{"compound": "Ti-umbite (K2TiSi3O9·H2O)", "method": "r²SCAN shifted to the HSE06 gap", "E_onset (direct absorption, α = 1/μm) [eV]": 5.40, "computed absorption onset relative to the band gap [eV]": 0.03, "E_onset (direct absorption, α = 10/μm) [eV]": 5.47, "direct-transition absorption coefficient α(589 nm) [per μm]": 0.00, "ideal PCE at 0.5 μm absorber thickness (direct transitions only) [%]": 0.0}
{"compound": "Co2AlO4", "space_group": "Imma", "method": "r²SCAN+U shifted to the HSE06 gap", "E_onset (direct absorption, α = 1/μm) [eV]": 3.49, "computed absorption onset relative to the band gap [eV]": 0.25, "E_onset (direct absorption, α = 10/μm) [eV]": 3.65, "direct-transition absorption coefficient α(589 nm) [per μm]": 0.00, "ideal PCE at 0.5 μm absorber thickness (direct transitions only) [%]": 1.3}
{"compound": "Ba3Tm2O5F2", "space_group": "I4/mmm", "method": "r²SCAN shifted to the HSE06 gap", "remark": "4f levels left out", "E_onset (direct absorption, α = 1/μm) [eV]": 5.44, "computed absorption onset relative to the band gap [eV]": 0.18, "E_onset (direct absorption, α = 10/μm) [eV]": 6.40, "direct-transition absorption coefficient α(589 nm) [per μm]": 0.00, "ideal PCE at 0.5 μm absorber thickness (direct transitions only) [%]": 0.0}
{"compound": "C18H6F18N2", "space_group": "P-1", "method": "r²SCAN+rVV10 shifted to the HSE06 gap", "E_onset (direct absorption, α = 1/μm) [eV]": 4.17, "computed absorption onset relative to the band gap [eV]": 0.17, "E_onset (direct absorption, α = 10/μm) [eV]": 4.17, "direct-transition absorption coefficient α(589 nm) [per μm]": 0.00, "ideal PCE at 0.5 μm absorber thickness (direct transitions only) [%]": 0.0}